1. CuAuO2 in I4_122, Ni at the Au position, 1 out of 8: HISS density of states within about 0.4 eV of the Fermi level 0.373 states/eV per atom
2. LaIr2Ge in I41/amd, Si substituting for Ge, 25% Si: GGA-PBEsol density of states within about 0.4 eV of the Fermi level 0.412 states/eV per atom
3. PtAu3 in C2/m: r²SCAN+SOC density of states within about 0.4 eV of the Fermi level 0.291 states/eV per atom
4. MgRh2Pt in P4/mmm, neutral vacant Pt site, 32-atom host supercell: GGA-PBEsol density of states within about 0.4 eV of the Fermi level 0.955 states/eV per atom